Task: estimate the DFT (r2SCAN) result for orthorhombic V3C (Pnma, no. 62).
Answer: per-atom electron population of the occupied V(3d) states 3.9, occupied V 3d band centre relative to EF -1.94 eV, per-atom electron population of the occupied C(2p) states 3.5 and occupied C 2p band centre relative to EF -4.39 eV

Task: estimate the DFT (r2SCAN) result for hexagonal Hf4AuGaC2 (P-6m2, no. 187).
Answer: CIELAB lightness 73, CIE 1976 a* coordinate -4, CIE 1976 b* coordinate 7 and chroma in the CIE L*a*b* colour space 8

Task: estimate the DFT (r2SCAN) result for tetragonal Ti5TaRu4 (P4/mmm, no. 123).
Answer: electric field gradient Vzz at Ta 10.6 ×10²¹ V/m², Ta-site field-gradient asymmetry parameter 0.00, absolute value of the nuclear quadrupole coupling constant of tantalum 815 MHz and highest nuclear quadrupole resonance frequency of tantalum 175 MHz

Q: What does DFT (r2SCAN) give for orthorhombic MgIrAuZn (Pmmm, no. 47)?
A: The E_form is -0.38 eV atom⁻¹.

Q: What does DFT (r2SCAN) give for tetragonal La2Pd3InGe4 (P-4m2, no. 115)?
A: The per-atom electron population of the occupied Ge(4p) states is 2.8 and the occupied Ge 4p band centre relative to EF is -3.15 eV.

Q: What does r²SCAN+rVV10 give for orthorhombic K2Np2Se5 (Cmce, no. 64)?
A: The nearest-neighbour Np–Se distance is 2.84 Å and the nearest-neighbour K–Se distance is 3.23 Å.

Q: What does r²SCAN+rVV10 give for tetragonal La2SbO (P4/nmm, no. 129)?
A: The optical reflectivity R at 450 nm is 35 %, the optical reflectivity R at 550 nm is 31 %, the optical reflectivity R at 633 nm is 24 % and the optical reflectivity R at 650 nm is 23 %.

Task: estimate the r²SCAN+rVV10 result for La6IrS5 (C2/m).
Answer: total DOS at the Fermi energy calculated with SOC 0.60 per eV per atom and cohesion energy calculated with SO coupling 6.08 eV atom⁻¹